Simulation summary

BeF2 (space group P6222), Cu substituting for Be, 1 in 9 | PBE0 (remark: doubtful) | theoretical widest gap near the Fermi level 5.803 eV
InGaAl2N4 (space group P-42m), neutral Al-on-In antisite, 32-atom cell, from the pure elements | PBEsol | defect formation energy -3.13 eV
Al1 Ga1 In1 N6 Sc3 (space group Cm, monoclinic) | PET-OMat-S (machine-learned potential) | bulk modulus 142 GPa
Ge2 Sb2 Se5 (space group P-3m1, trigonal), 2D sheet, 1L | HSE06@PBE | theoretical band gap 0.88 eV